Simulation summary

Calculations on monoclinic LaAsTe3 (space group P2_1/m, monoclinic) (-1.5% uniaxial deformation along [100]) with DFT (PBE) yield a volume of 30.9 Å³ per atom.